Simulation summary

AgSn4 in Ccce, #68 / PET-OMAD-S (machine-learned potential) / max. Γ phonon freq. (computed cell) 147.1 1/cm
Zr2AsN in P4/mmm, #123 / PET-OMAD-S (machine-learned potential) / max. Γ phonon freq. (computed cell) 365.3 1/cm
Pb4Sb2O in I4mm, #107 / SevenNet-0 (machine-learned potential) (remark: doubtful: it relaxed to a cell whose proportions differ from the given one's by over 8%) / max. Γ phonon freq. (computed cell) 279.3 1/cm
Ti6Cu4In3Pb3 in Amm2, #38 / PET-OMat-S (machine-learned potential) / max. Γ phonon freq. (computed cell) 224.9 1/cm
CaIn2TeS3 in C2, #5 / PET-MAD-S 1.6+D3(BJ) (machine-learned potential) / max. Γ phonon freq. (computed cell) 343.4 1/cm
Ti2GeO6 in C222, #21 / DFT-PBEsol / max. Γ phonon freq. (computed cell) 994.5 1/cm
HgAuCu4Sb2S8 in Amm2, #38 / PET-OMat-S (machine-learned potential) / max. Γ phonon freq. (computed cell) 283.6 1/cm / alloy formation enthalpy from the I-42m parent compounds AuCu2SbS4 and HgCu2SbS4 1.704 meV atom⁻¹
Sr4Pd4Au4As4BiSb3 in I4mm / SevenNet-0 (machine-learned potential) / max. Γ phonon freq. (computed cell) 175.3 1/cm / alloy formation enthalpy from the P4/nmm parent compounds SrPdAuAsSb and SrPdAuAsBi -4.368 meV atom⁻¹
Rb4ICl7 in Amm2 / DFT-PBEsol / max. Γ phonon freq. (computed cell) 344.3 1/cm
Pb4CdTeS4 in Immm, #71 / MACE-MPA-0 (machine-learned potential) / max. Γ phonon freq. (computed cell) 232.2 1/cm
Cs2Zn3Cd5P2As4 in Fmm2, #42 / SevenNet-l3i5 (machine-learned potential) / max. Γ phonon freq. (computed cell) 214.2 1/cm
BiSbSSe2 in Pm, #6 / BEEF-vdW / max. Γ phonon freq. (computed cell) 239.2 1/cm / alloy formation enthalpy from the R3m parent compounds Sb2SSe2 and Bi2SSe2 0.632 meV atom⁻¹
LuCuO3 in R-3c / SevenNet-0 (machine-learned potential) / max. Γ phonon freq. (computed cell) 574.4 1/cm
Na3LiCa4Tl4Sn4 in P-43m / PET-MAD-S 1.6 (machine-learned potential) / max. Γ phonon freq. (computed cell) 255.6 1/cm / alloy formation enthalpy from the F-43m parent compounds NaCaTlSn and LiCaTlSn -3.879 meV atom⁻¹
TiAg4Al in Cmmm / EAM (force field) / max. Γ phonon freq. (computed cell) 218.6 1/cm
YbGd2In3 in P-3m1, #164 / PET-OMat-S (machine-learned potential) / max. Γ phonon freq. (computed cell) 134.3 1/cm
Ca2MgV2O8 in R-3m, #166 / SevenNet-l3i5 (machine-learned potential) / max. Γ phonon freq. (computed cell) 979.7 1/cm
Pb4HgSe5 in C2/m, #12 / MACE-MPA-0 (machine-learned potential) / max. Γ phonon freq. (computed cell) 137.8 1/cm
InGaAl2P2SbAs in Cm / DFT (r2SCAN) / max. Γ phonon freq. (computed cell) 394.8 1/cm / alloy formation enthalpy from the Cm parent compounds InGaAl2P2Sb2 and InGaAl2P2As2 20.18 meV atom⁻¹
Ca3Zn5Ru2O12 in R32, #155 / SevenNet-l3i5 (machine-learned potential) / max. Γ phonon freq. (computed cell) 663.8 1/cm
Cs2SrGe2Se4 in C2/m, #12 / SevenNet-0 (machine-learned potential) / max. Γ phonon freq. (computed cell) 210.4 1/cm
Pb2TiSnO6 in I4mm, #107 / MACE-MPA-0+D3(BJ) (machine-learned potential) / max. Γ phonon freq. (computed cell) 752.5 1/cm
Mg2Pt5AsP in P4mm, #99 / PET-OMat-S (machine-learned potential) / max. Γ phonon freq. (computed cell) 407.8 1/cm
Be8S7O in Imm2, #44 / SevenNet-0 (machine-learned potential) / max. Γ phonon freq. (computed cell) 638.1 1/cm / alloy formation enthalpy from the P42/mnm parent compounds BeO and BeS 102.0 meV atom⁻¹